Computed values

crystal	symmetry	functional	S-wave velocity of the polycrystalline material [km/s]	elastic Debye temperature θD [K]
ZrScBC2	#63	PET-OMAD-S (machine-learned potential)	4.202	616.8